First-principles data

Within rev-vdW-DF2, Cu(111) with adsorbed CF2C(O)CCO is found to have a d_min(C–Cu), adsorbate C to surface Cu of 2.00 Å, a longest oxygen-carbon bond length in the adsorbate of 1.21 Å, a d_max(C-C) within the adsorbate of 1.54 Å and a longest carbon-fluorine bond length in the adsorbate of 1.41 Å.